DFT results

Formula & Symmetry & Case & Theory & Remark & Result \\
\hline
the reaction PF3* → PF2* + F* on Rh(100) & - & - & r2SCAN+rVV10//rev-vdW-DF2 & the same calculation in rev-vdW-DF2 missed its lab check & energy barrier for the surface reaction from the adsorbed initial state 0.97 eV; E$_a$,app (from the gas-phase reactant) -1.34 eV \\
O vacancy near the interface of a SiO$_2$ layer on the polar faces of GaN & - & 1.4 Å into the amorphous SiO2 from interface 2, the N face, (000-1), of GaN against SiO2 & HISS & one site in one model; a metastable level in HSE06; the same calculation in HSE06 missed its lab check & thermodynamic charge-state transition energy (+1/0) from the valence band top of GaN 1.56 eV \\
Al_Hf point defect close to the interface of amorphous HfO$_2$ on amorphous Al$_2$O$_3$ & - & 2.2 Å into the amorphous HfO2 from interface 2, at a site bonded to 6 O & HSE06 hybrid DFT & one site in one model; a metastable level; not converged with the cell's size; this method missed its lab check; includes rebonding & vertical defect level above the valence band edge of amorphous HfO$_2$, charge state 0 to -1 3.17 eV; relaxation energy after the vertical transition from charge 0 to -1 1.83 eV; vertical defect level above the valence band edge of amorphous HfO$_2$, charge state -1 to 0 -0.06 eV; relaxation energy after the vertical transition from charge -1 to 0 1.40 eV; total mass-weighted displacement, 0/-1 6.3 amu^½ Å \\
a bilayer of GaSe-type GaInSe2 (Se-In-Ga-Se from the bottom) on ZrSe2 in AbC CaaC stacking & - & sites lettered from the bottom, anions in capitals, strained to a common lattice & rev-vdW-DF2 & not checked against measurements & out-of-plane potential difference (top minus bottom, in vacuum) 342.2 mV \\
Ru(0001) surface with a 1/4 ML p(2×2) oxygen adlayer in hcp hollow sites & - & Cl atom (bonded to S; one of 2 alike) of intact adsorbed SOCl2, coverage 0.99 per nm² & PBEsol ΔSCF on r2SCAN+rVV10 geometries & not checked against measurements; at best metastable, as a reacted form is lower & BE(Cl 2p3/2) + Φ(adsorbate-free surface) − BE(Cl 2p3/2, Cl bonded to S in SOCl$_2$ gas) -2.83 eV \\
an adlayer of acac on Al/Ru-terminated RuAl(110) & - & 1.01 nm² cell, acac: acetylacetonate & rev-vdW-DF2 & - & work function Φ at 1.0 nm⁻² 4.36 eV; average net Bader charge on each adsorbate at 1.0 nm^-2 -1.65 e; work function Φ at 2.0 nm⁻² 3.53 eV; average net Bader charge on each adsorbate at 2.0 nm^-2 -1.61 e; work function Φ at 3.0 nm⁻² 3.74 eV; average net Bader charge on each adsorbate at 3.0 nm^-2 -1.69 e \\
silicon substituted on a Ti site at the CSL interface between C54-type TiSi$_2$(001) and N-terminated TiN(111) & - & substituting on the most open Ti site, one antisite atom per 1.38 nm², matched at 7:19 surface cells, rotated by 4.2°, TiN strained by -3.1% and -3.6%, with a the shortest axis and c the longest & r2SCAN meta-GGA & not checked against measurements; an idealized interface, with no sites tried inside the TiN & solute binding energy relative to a substitutional site in bulk TiSi$_2$, negative if bound -1.10 eV \\
m-HfO$_2$ & - & complex formed by a barium dopant on a hafnium site and a tin dopant on a hafnium site (Ba$_\text{Hf}$–Sn$_\text{Hf}$), charge -1, spin 1/2, about C1 symmetry, nucleus: Hf with 7 O at 1.98 to 2.34 Å, 2.23 Å from the atom with the most spin & HSE06 hybrid DFT & the isotropic part lacks core polarization & principal component of A(¹⁷⁷Hf) with the smallest absolute value -19.3 MHz; intermediate-magnitude principal value of the ¹⁷⁷Hf hyperfine tensor -20.5 MHz; largest-magnitude principal value of the ¹⁷⁷Hf hyperfine tensor -21.8 MHz \\
Ge(100)(2×1) with 0.5 ML SH and 0.5 ML H paired on each dimer, with SH confined to one side of the row & - & N atom (in C6H18HfN3; bonded to 2 C and Hf; one of 3 alike) of the adsorbed product of the step S-H* + Hf(NMe2)4 → S-Hf(NMe2)3* + HNMe2, coverage 0.78 per nm² & r2SCAN on r2SCAN+rVV10 geometries & the product may have lower forms & N Bader charge (ground state) -1.30 e; N Bader charge (core-hole state, incl. hole charge) -1.20 e; adsorbate Bader electron gain in the core-hole state (overstates charge transfer) 0.16; range of initial-state N 1s core-level shifts among like atoms (max − min) 0.07 eV \\
hydroxylated bixbyite In2O3(111), with 3.4 bridging OH per nm² & - & N atom (in C12H33HfN4; bonded to 2 C and Hf; N-C 1.47 Å, N-Hf 2.11 Å) of reacted Hf(NEtMe)4 (turned into C12H33HfN4 (with H from the slab, on O)), coverage 0.56 per nm² & PBEsol ΔSCF on r2SCAN+rVV10 geometries & not checked against measurements; other products may be lower & change in N 1s binding energy from its value for N bonded to 2 C and one Hf in tetrakis(ethylmethylamido)hafnium(IV) vapour -0.25 eV \\
missing Si atom close to the Si$_4$O$_5$N$_2$/Si(001) heterointerface & - & 3.4 Å into the Si from interface 1, at a site bonded to 4 Si & HISS & one site in one model; one charge is only metastable; the defect moves or rebonds away from this site; a nearby site is lower; a lower state of another sort isn't counted; not converged with the cell's size; the same calculation in HSE06 missed its lab check & defect level (-2/-3) above E$_V$ of silicon 1.76 eV \\
trigonal Pt$_2$Al$_3$ & P-3m1 & freestanding 1.9-nm-thick (10-10)-oriented thin film, 16 atomic layers, both faces Al-terminated, 300 K, current along [1-210] & RPBE on rescaled r2SCAN geometries & not checked against measurements & Sharvin conductance per unit width with E$_F$ shifted by -0.2 eV 10.9 G₀/nm; Sharvin conductance per unit width with E$_F$ shifted by -0.1 eV 10.2 G₀/nm; Sharvin conductance per unit width with E$_F$ shifted by +0.1 eV 8.67 G₀/nm; Sharvin conductance per unit width with E$_F$ shifted by +0.2 eV 9.17 G₀/nm \\
the aqueous cleavage of the Si-O bond of SiF3-OAl(OH)2(H2O) (a cluster model of a silicate of Al) by OH⁻ & - & 3 further explicit waters, etchant at 1 mol/L, associative path & ωB97M-V/SMD//B3LYP-D4 & this method missed its lab check; no saddle was found, so a constrained structure stands in for it; includes the metal's uptake of water; the metal may hold too few waters; forms with a further bridge, which can be much lower, were left out & ΔG(isolated reactants → Si–O cleavage TS4) at 25 °C -38.6 kJ/mol \\
La- and H-doped o-Hf$_{0.5}$Zr$_{0.5}$O$_2$ (Pca2₁), La on 3.12% of cation sites and H on 1.56% of anion sites & - & stress-free, one quasi-random Zr16Hf15LaO63H cell & HSE06 hybrid DFT & not checked against measurements & calculated energy gap (counting any defect levels) 5.67 eV \\
cubic BAs & F-43m & P_B at the B core of the 90° Shockley partial dislocation, Burgers vector 1/6⟨112⟩, line along ⟨110⟩, glide plane (111), core structure: glide set, with the double-period reconstruction, one defect per 13.5 Å of line & r2SCAN meta-GGA & not checked against measurements & Fermi level above the bulk VBM at which the defect in the bulk changes between charge states +2 and +1 0.65 eV; Fermi level above the bulk VBM at which the defect in the bulk changes between charge states +1 and 0 1.06 eV \\
cubic MgZn$_7$Se$_8$ & F-43m & gallium dopant on a magnesium site (Ga$_\text{Mg}$), an ordered alloy & DD-RSH-CAM & - & Ga–Se nearest-neighbour bond length for charge -1 2.59 Å; Δr(Ga) from the lattice site, q = -1 1.57 Å \\
α-cristobalite SiO$_2$(101) surface with a single-silanol density of 4.9 nm⁻² & - & reaction O-TaCl4* + AlHMe2 → O-TaHCl3* + AlMe2Cl (ligand swap with a co-reactant; following O-H* + TaCl5 → O-TaCl4* + HCl; the grafted Ta is bonded to one O and one OH of the surface), 1.63 nm² cell & r2SCAN+rVV10 & that state lies past the path's highest saddle & ΔZPE_ads before reaction 0.10 eV \\
surface reaction SiBr$_3$I_ads → SiBr$_3$_ads + I_ads on C54-type TiSi$_2$(131) terminated by both Si and Ti atoms (axis convention a < b < c) & - & - & RPBE//rev-vdW-DF2 & not checked against measurements; an adsorbate has partly split & ΔE$_{rxn}$ (species adsorbed separately) -1.40 eV \\
Co(CO)$_3$(NO)(a) → Co(CO)$_2$(NO)(a) + CO(a), CoSi$_2$(110), Co/Si termination & - & - & harmonic transition-state theory on RPBE//rev-vdW-DF2 & a bond is so stretched that an adsorbate may be little more than its pieces; a ligand is bound by another atom than usual; the barrier may be far too high, as the path may not begin at the reactant's lowest pose; it probably has a faster way to split; the saddle is mainly another motion than the bond's breaking & log10 of the rate constant of the forward reaction in s⁻¹ at 200 °C 6.0; log10 of the rate constant of the forward reaction in s⁻¹ at 300 °C 7.3; log10 of the rate constant of the forward reaction in s⁻¹ at 400 °C 8.2 \\
normal As–As bond plus 2 extra H atoms near the interface of Al$_2$O$_3$ with As-terminated In$_{0.5}$Ga$_{0.5}$As(001) & - & 1.2 Å into the In0.5Ga0.5As from interface 2, the lower As-terminated (001) face of In0.5Ga0.5As against Al2O3 & r2SCAN meta-GGA & one site in one model; one charge is only metastable; the passivant doesn't stay bonded at the defect; includes a wider rearrangement of the stack; its depth differs with its charge; the same calculation in HSE06 missed its lab check & thermodynamic charge-state transition energy (+2/+1) from the valence band top of In$_{0.5}$Ga$_{0.5}$As -0.88 eV; thermodynamic charge-state transition energy (+2/0) from the valence band top of In$_{0.5}$Ga$_{0.5}$As -0.79 eV \\
β-Ga$_2$O$_3$ & C2/m & complex formed by a lithium dopant on a gallium site and a tin dopant on a gallium site (Li$_\text{Ga}$–Sn$_\text{Ga}$), in its lowest form at each charge & HSE06 hybrid DFT & the supercell may bias an open shell's anisotropy; not checked against measurements & E$_f$(strained) − E$_f$(unstrained) for q = +1 at E$_F$ = E$_{VBM}$, hydrostatic ΔV/V$_0$ = -1.5% 148 meV; E$_f$(strained) − E$_f$(unstrained) for q = +1 at E$_F$ = E$_{VBM}$, hydrostatic ΔV/V$_0$ = +1.5% -153 meV; formation enthalpy change of the defect in charge state +1 with -2% equibiaxial strain in the (001) plane, Fermi energy at the valence-band edge 321 meV; formation enthalpy change of the defect in charge state +1 with +2% equibiaxial strain in the (001) plane, Fermi energy at the valence-band edge -326 meV; change in defect formation energy at -1% strain under uniaxial stress along [100], charge state +1, Fermi level at the VBM 85 meV; change in defect formation energy at +1% strain under uniaxial stress along [100], charge state +1, Fermi level at the VBM -88 meV \\
bare 4H-SiC(11-20) & - & C atom (in C2H3O2; bonded to 3 H and C) of reacted acetic acid (split into C2H3O2 (on C and Si) and H (on C)), coverage 0.93 per nm² & r2SCAN on r2SCAN+rVV10 geometries & other products may be lower & C Bader charge (ground state) 0.05 e; C Bader charge (core-hole state, incl. hole charge) -1.10 e; adsorbate Bader electron gain in the core-hole state (overstates charge transfer) 0.29 \\
initially bare TiN(111), ending in Ti, then modified (N replaced by 3 Cl: 1.1 per nm²) & - & recoil ejection of Cl from the surface, kick along the outward normal to the Cl atom, which has 3 Cl-Ti bonds to the surface and is outermost, 0.93 nm² cell at 0 K & PBEsol on r2SCAN geometries & not checked against measurements & energy required to fully detach neutral Cl without re-optimisation of any atomic positions 5.37 eV \\
an extra Sb atom in amorphous Ta40W35Si25 & - & relaxed from the largest voids, mean over sites & PBEsol on r2SCAN geometries & the same calculation in r2SCAN missed its lab check; a learned potential made the glass; an estimate, as the glass settled further at some sites; single hops understate the barrier to diffusion & transition-state solution energy for the easiest hop, relative to bulk antimony 3.42 eV \\